First-principles data

formula, space group, system, functional, remark, result
hydroxylated monoclinic HfO2(-111) with 2.3 terminal and 2.3 bridging OH/nm², -, "reaction O-H* + MoF6 → O-MoF5* + HF (first ligand exchange), 1.31 nm² surface cell", HSE06-D3(BJ)//r²SCAN+rVV10, not checked against measurements; a surface atom is also pulled from its site; other bonds change too, "net reaction energy including product desorption, from separated reactants to separated products -2.91 eV"
atomic F adsorbed on Al-terminated NiAl(100), -, -, optB88-vdW//rev-vdW-DF2, the same calculation in rev-vdW-DF2 missed its lab check, adsorption energy (negative values indicate binding) -6.06 eV; E_form using HF gas and H2 gas as references -2.27 eV
HfH(NH2)Cl2* fragmentation step giving HfHCl2* + NH2* on a HfN(100) slab with an Hf/N mixed termination, -, -, RPBE//rev-vdW-DF2, this method puts whole depositions too far uphill, reaction energy for separately adsorbed reactants and products 1.19 eV
"SiO2(101) (α-cristobalite, 4.9 single silanols/nm²)", -, "band of the bend of OH bonded to Hf and Ta (mixed with the Hf-O stretch of O bonded to Hf and Ta; the lower in wavenumber of 2 such; one mode per cell) at the reacting site after the step Ta-O-H* + HfCl4 → Ta-O-HfCl3* + HCl (earlier: TaCl5 binds at O-H and loses Cl as HCl, then H2O replaces the grafted group's Cl with OH, releasing HCl (four times)), cell area 1.6 nm²", r²SCAN+rVV10, not checked against measurements; the product may have lower forms, infrared intensity per cell for polarization perpendicular to the surface 23 km/mol
GaAs, -, "silicon–vacancy complex (Si_Ga–V_Ga), ground-state configuration in each charge state", HSE06 hybrid DFT, the spin is unsure, "defect relaxation volume for q = 0 -16.1 Å³; lower bound over defect orientations of the formation energy change per unit tensile biaxial strain in the (001) plane, defect charge 0 48 meV/%; largest (most positive or least negative) strain derivative of the formation energy among defect orientations, (001) biaxial tension, q = 0 101 meV/%; lowest slope of formation energy vs. tensile strain among defect orientations, uniaxial stress along [110], charge 0 -7 meV/%; maximum ∂E_form/∂ε over orientations, uniaxial tension along [110] with lateral relaxation, charge state 0 59 meV/%"
ordered Mg0.125Zn0.875Se, "F-43m, No. 216", "selenium-site silicon, ordered alloy, 16e site, 4 Zn neighbours at a mean 2.47 Å", r2SCAN meta-GGA, -, nearest-neighbor Si-Se distance (charge state +4) 2.44 Å; Si dopant offset from the lattice site at q = +4 2.07 Å; nearest-neighbor Si-Zn distance (charge state +2) 2.30 Å; Si dopant offset from the lattice site at q = +2 1.48 Å; nearest-neighbor Si-Zn distance (charge state 0) 2.34 Å; Si dopant offset from the lattice site at q = 0 0.09 Å
Nb2N, "P-31m, No. 162", diffusion of interstitial osmium, r2SCAN meta-GGA, -, q_Bader(Os) at the transition state -1.29 e; local magnetic moment on Os in the transition state 0 μ_B; relaxation volume ΔV_rel at the transition state 18.1 Å³; shortest Os-Nb interatomic distance at the saddle point 2.23 Å; shortest Os-N interatomic distance at the saddle point 2.80 Å
carbon interstitial near the interface of nitrided SiO2 on polar 4H-SiC surfaces, -, "0.6 Å into the amorphous SiO2 from interface 2, the C face, (000-1), of 4H-SiC against nitrided SiO2, bonded to 1 C + 3 Si at charge +2, bonded to 1 C + 2 Si at charge -4", r2SCAN meta-GGA, one site in one model; one charge is only metastable; includes a wider rearrangement of the stack; its rebonding leaves an atom further out short of a bond; the defect moves or rebonds away from this site; not converged with the cell's size; the same calculation in HSE06 missed its lab check, (-1/-3) charge transition level above the VBM of 4H-SiC 2.95 eV; (-2/-3) charge transition level above the VBM of 4H-SiC 2.90 eV
amorphous Ga-Zn mixed oxide with a molar Ga-to-Zn ratio of 5:1, -, "O atom (bonded to 3 Ga at 1.83 to 1.91 Å), quenched, defect-free, sample ID 8", r²SCAN with semicore states, such values missed their lab check; a learned potential made the glass, ¹⁷O quadrupole coupling C_Q (eQV_zz/h) 5.47 MHz
aqueous Ge-Se scission with HCl as the etching species (GeH2(OH)-SeGeH3 cluster for GeSe), -, "3 additional explicit water molecules, 1 M preassociated etchant, associative pathway", r²SCAN-D4/SMD//B3LYP-D4, "this method missed its lab check; no saddle was found, so a constrained structure stands in for it", G(TS1) − G(separated reactants) for Ge–Cl formation at 25 °C 54.2 kJ mol⁻¹
amorphous 3:1:2 indium-gallium-zinc oxide, -, "Ga atom (bonded to 5 O; 3.29 Å from the defect) at an O vacancy with one H 3.3 Å away (charge -1; as H on metal; the missing O was bonded to 3 In and 1 Zn; the metals nearest to the vacant site are In at 1.7 Å, In at 2.1 Å, In at 2.5 Å, In at 2.7 Å and Zn at 3.7 Å)", r2SCAN meta-GGA, "such values missed their lab check; a learned potential made the glass; it may ionize in a larger cell; metals trap two of the electrons, and in HSE06 such forms are almost never as stable as charge +1", ⁷¹Ga quadrupolar coupling constant C_Q 10.8 MHz; asymmetry ηQ of the quadrupole coupling tensor 0.68
hydroxylated (0001) surface of α-Al2O3 with a bridging OH density of 15.3 nm⁻², -, "C atom (in a molecule with no bond to the surface; bonded to 2 H, O and C) of intact adsorbed SiMe3(OEt), adsorbed at an areal density of 0.73/nm²", HSE06 ΔSCF on r²SCAN+rVV10 geometries, not checked against measurements, "core-level C 1s binding-energy shift (relative to C bonded to 2 H, O and C in gaseous SiMe3(OEt)) -0.77 eV"
In–As bond cleavage in In(OH)2(H2O)-AsH2 (a cluster model of InAs) by OH⁻ in aqueous solution, -, "4 extra explicit water molecules, etchant 1 M, non-lowest alternative pathway, hydrolysis route", ωB97M-V/SMD//B3LYP-D4, "this method missed its lab check; the metal has fewer neighbors than in many solids, so may react far more easily than its film; the metal may hold too few waters; ωB97M-V's barriers on metals are below measured ones", Gibbs free energy barrier at 25 °C (largest rise from the reactants or any preceding minimum) 125.1 kJ mol⁻¹
amorphous In-Ga mixed oxide with a molar In-to-Ga ratio of 2:1, -, "In atom (bonded to 6 O at 2.14 to 2.46 Å), quenched, defect-free, sample ID 6", LAK on r²SCAN geometries, "such values missed their lab check, which had only other elements; a learned potential made the glass", ¹¹⁵In nuclear quadrupole coupling constant (C_Q) -178 MHz
one P atom on free-standing monolayer 1H-MoS2 with O in place of one S of the upper face, -, where it lands from below, r²SCAN+rVV10, -, signed height above the sheet's mid-plane -3.69 Å; atoms-in-molecules (Bader) charge of the phosphorus atom 0.41 e; on-site magnetic moment of P within the PAW radius 0.35 μ_B; distance from the guest P to the nearest S atom in the sheet 1.99 Å; maximum atomic displacement Δr_max within the membrane 0.05 Å; magnetic moment from the integrated net spin density 1 μ_B
aqueous [Cr(C6H5O2)(H2O)4]²⁺, -, "octahedral, quartet, ligand bound by 1 phenolic O and 1 phenolic OH, protonated at coordinated phenolic O; ligand, in any protonation state: catecholate", B3LYP-D4/C-PCM with 12 explicit outer waters, -, "average Cr–O_phenol distance 1.957 Å; mean bond length from Cr to the ligand's phenolic OH 2.006 Å; average Cr–OH₂ bond length 2.006 Å; hydrogen-bond number NHB (donor: solute, acceptor: outer waters) 9; number of hydrogen bonds accepted from outer-sphere water molecules 3"
Mo, "Im-3m, No. 229", "ordered alloy with osmium at a site fraction x = 1/16 on the molybdenum sublattice, Mo15Os (Pm-3m), neutral cell, [100] uniaxial tension with lateral and shear stresses relaxed", r2SCAN meta-GGA, -, lateral strain ε_lat normal to the plane containing the load axis and [010] at 12.5% longitudinal tensile strain -3.5 %; lateral strain ε_lat normal to the plane containing the load axis and [010] at 13.8% longitudinal tensile strain -4.0 %; lateral strain ε_lat normal to the plane containing the load axis and [010] at 15% longitudinal tensile strain -4.6 %
amorphous 5:1:6 indium-gallium-zinc oxide, -, "In atom (bonded to 5 O; 2.49 Å from the defect) at an O vacancy holding one H (charge +1; as H on metal; the missing O was bonded to 2 In and 1 Ga; nearest metals Ga at 1.8 Å, In at 2.5 Å, In at 2.5 Å, Zn at 3.2 Å and In at 3.6 Å)", r2SCAN meta-GGA, "not checked against measurements; a learned potential made the glass; without the cell's charged background, about 0.2 eV higher per unit of positive charge; with the core hole its sign may differ", initial-state In 1s core-level shift (CLS) from the mean In binding energy in the defect-free film 0.36 eV; initial-state In 1s core-level binding energy shift relative to the same atom in the defect-free structure 0.33 eV
Nb3Al, "Pm-3n, No. 223", "isolated [110] nanowire with a diameter of 0.86 nm, made, Al6Nb18 per period, 24 atoms in total", PBEsol on rescaled r²SCAN geometries, this method missed its lab check on elements' work functions, electron work function 3.52 eV
dissociation of adsorbed Al(C2H5)(acac) into adsorbed Al(C2H5) and adsorbed acac on Al/Ru-terminated RuAl(110), -, acac: acetylacetonate, harmonic transition-state theory on rev-vdW-DF2, this method missed its lab check on barriers; DFT didn't follow the whole path, "200 °C forward rate constant, log10(k/s⁻¹) 4.4; 300 °C forward rate constant, log10(k/s⁻¹) 6.1; 400 °C forward rate constant, log10(k/s⁻¹) 7.4; base-10 logarithm of the per-site reverse rate constant in s⁻¹ at 300 °C and unit coverages 10.6"
bare Co(0001), -, "C atom (in C5H16NSi2; bonded to 3 H and Si; one of 5 alike) of reacted SiMe3(NHSiMe3) (split into C5H16NSi2 (on Co) and CH3 (on Co)), coverage 0.68 per nm²", PBEsol ΔSCF on r²SCAN+rVV10 geometries, "its lab check passed, but had no case like this; other products may be lower", "binding energy of the C 1s photoemission line (zero at the Fermi level, calibrated using one measured line) 283.72 eV"
bare (010) β-Ga2O3, -, "O atom (in ClMoO2; bonded to Mo) of reacted MoO2Cl2 (split into ClMoO2 (on Ga and O) and Cl (on Ga)), adsorbed at an areal density of 0.73/nm²", HSE06 ΔSCF on r²SCAN+rVV10 geometries, "not checked against measurements; the surface is metastable, as it has a lower form; other products may be lower; less sure, as electrons probably drifted into a level that the hole pulls down", ΔBE(O 1s) vs. O bonded to Mo in MoO2Cl2(g) -1.44 eV
CoAl, "Pm-3m, No. 221", "tensile axis ∥ [110], all other σij = 0", r2SCAN meta-GGA, "run without spin, though a magnetic state lies lower at the highest stress; past the first instability in r2SCAN", deformation energy ΔE at 27.5% strain in tension 534.8 meV per atom; deformation energy ΔE at 30% strain in tension 600.3 meV per atom
interstitial H near the interface of nitrided SiO2 on Si(110), -, "on the a-SiO2 side, 5.1 Å from interface 2, bonds: 1 O at charge +1, 1 Si at charge -1", TASK, one site in one model; one charge is only metastable; its depth differs with its charge; the same calculation in HSE06 missed its lab check, energy of the +1/0 charge transition level above the valence-band maximum of silicon 1.17 eV; energy of the 0/-1 charge transition level above the valence-band maximum of silicon -0.50 eV